Simulation summary

Task: estimate the r2SCAN result for barylite (Be2BaSi2O7) (space group No. 62).
Answer: bulk/shear modulus ratio 1.41, vl 6.72 km/s, transverse speed of sound 4.05 km/s, vm 4.48 km/s, Debye characteristic temperature 597 K and κL,min 1.7 W/m-K